Calculated properties

formula	space group	case	theory	remark	top zone-centre optical mode [1/cm]
K$_{3}$F$_{2}$Br	Immm, #71	+3% [100] uniaxial strain	SevenNet-0 (machine-learned potential)	without LO-TO splitting	211
In$_{5}$As$_{4}$Sb	R3m, #160	+1.5% [11-20] uniaxial strain	PET-MAD-S 1.6 (machine-learned potential)	without LO-TO splitting	223
arsenopyrite-type RuSbS	-	-	r²SCAN	without LO-TO splitting	410
LiTaTe$_{2}$	P6$_{3}$/mmc, #194	-	HSE	without LO-TO splitting	343
Zn$_{2}$HgSe$_{2}$Te	Cm, #8	-	LDA	without LO-TO splitting	218
In5As2Sb3	Imm2	-4.5% biaxial strain in the (001) plane	BEEF-vdW	without LO-TO splitting	205
Na2HgSe2	I4/mmm	+1.6% biaxial strain in the (001) plane	r²SCAN	without LO-TO splitting	257
HfTiNbSn	P4mm	-	MACE-MPA-0 (machine-learned potential)	without LO-TO splitting	222